[PBE0-D3(BJ)//ωB97X-D3(BJ)] the gas-phase dissociative ionization e⁻ + AlH(OMe)2 → AlH(OMe)⁺ + OCH3 + 2 e⁻ (remark: not checked against measurements): thermodynamic threshold (T = 0 K) = 11.57 eV
[PBE0-D3(BJ)//ωB97X-D3(BJ)] the gas-phase dissociative electron attachment e⁻ + SiH2(OEt)2 → SiH(OEt)2 + H⁻ (remark: not checked against measurements): thermodynamic threshold (T = 0 K) = 3.24 eV
[B2GP-PLYP-D3(BJ)//ωB97X-D3(BJ)] electron-impact ion-pair formation from gas-phase MoI4 giving MoI3⁺ and I⁻ (remark: not checked against measurements): thermodynamic threshold (T = 0 K) = 7.66 eV
[CCSD(T)//ωB97X-D3(BJ)] the gas-phase dissociative electron attachment e⁻ + RuF2(OH) → RuF2 + OH⁻ (remark: not checked against measurements): thermodynamic threshold (T = 0 K) = 0.62 eV
[B2GP-PLYP-D3(BJ)//ωB97X-D3(BJ)] the gas-phase ion-pair formation e⁻ + GaMe2(NHtBu) → GaMe2⁻ + NHtBu⁺ (rearranged) + e⁻ (remark: not checked against measurements): thermodynamic threshold (T = 0 K) = 7.74 eV
[PBE0-D3(BJ)//ωB97X-D3(BJ)] gas-phase ion-pair formation e⁻ + SbH2Ph → SbHPh⁺ + H⁻ + e⁻ (remark: not checked against measurements): thermodynamic threshold (T = 0 K) = 9.43 eV
[PBE0-D3(BJ)//ωB97X-D3(BJ)] the gas-phase dissociative ionization e⁻ + PH(OH) → PH + OH⁺ + 2 e⁻ (remark: not checked against measurements): thermodynamic threshold (T = 0 K) = 16.69 eV
[PBE0-D3(BJ)//ωB97X-D3(BJ)] gas-phase dissociative electron attachment e⁻ + Hf(OiPr)2 → Hf(OiPr) + OiPr⁻ (remark: not checked against measurements): thermodynamic threshold (T = 0 K) = 3.44 eV
[B2GP-PLYP-D3(BJ)//ωB97X-D3(BJ)] gas-phase dissociative electron attachment e⁻ + Ir(MeCp)(C2H4)2 → Ir(C2H4)2 + MeCp⁻ (remark: not checked against measurements): thermodynamic threshold (T = 0 K) = 2.40 eV
[PBE0-D3(BJ)//ωB97X-D3(BJ)] CF3⁻ formation from gaseous CF3NO by electron-induced dipolar dissociation with loss of NO⁺, parent molecule: trifluoronitrosomethane (remark: not checked against measurements): thermodynamic threshold (T = 0 K) = 9.64 eV
[r2SCAN-D4//ωB97X-D3(BJ)] gas-phase negative ion formation via e⁻ + NbFCl3 → NbCl3 + F⁻ (remark: not checked against measurements): thermodynamic threshold (T = 0 K) = 2.41 eV
[ωB97M-V//ωB97X-D3(BJ)] dissociative electron attachment to gas-phase RuI(CO) yielding Ru(CO)⁻ + I (remark: not checked against measurements; includes a large, rough spin-orbit shift; a ground state's spin is unsure): thermodynamic threshold (T = 0 K) = 1.47 eV